Simulation summary

hydroxylated hexagonal-phase La2O3 (0001) (OH coverage = 10.0 nm⁻²), reaction O-TiCl3* + H2O → O-TiCl2(OH)* + HCl (co-reactant's ligand exchange; following O-H* + TiCl4 → O-TiCl3* + HCl; the grafted Ti is bonded to one O and two OH of the surface), 1.20 nm² surface cell | r²SCAN+rVV10 | zero-point correction to the activation barrier (from the adsorbed state): -0.14 eV | zero-point correction to the transition-state energy (relative to the separated reactants): -0.04 eV | zero-point correction to the adsorption energy before reaction: 0.10 eV | zero-point correction to the reaction energy (from the separated reactants to the separated products): -0.07 eV
bare a-Al2O3, surface Al atom (bonded to 3 O, and to Cl of the adsorbate; 0.5 Å below the adsorbate-free surface's top heavy atom) beside intact adsorbed AlCl3, adsorbed at a surface density of 0.90 × 10¹⁴ per cm² | r²SCAN ΔSCF on r²SCAN+rVV10 geometries (remark: its lab check passed, but had no case like this; one small patch, and a learned potential made the glass; partly dissociated, with a bond stretched by over 18%; its calibration, in a metal, may not carry over; a bond of the surface opens) | core-level Al 2p3/2 binding energy (from the vacuum level of the adsorbate-free surface, calibrated to one measured line): 80.78 eV
C diffusion along the Σ7 (21-30)[0001] symmetric tilt grain boundary in hcp Ru | r2SCAN meta-GGA (remark: this method missed its lab check) | migration barrier of the interstitial C (along [0001]): 0.72 eV | migration barrier of the interstitial C (along [4-510]): 1.79 eV
molybdenite (molybdenum disulfide) (space group P6_3/mmc), H–Se defect pair (H_{i}–Se_{S}), 2H polytype, at the measured lattice, charge +1, C3v symmetry, local vibrational mode: the highest of 2, mainly a stretch of S-H | HSE06 hybrid DFT | harmonic wavenumber: 2500 cm-1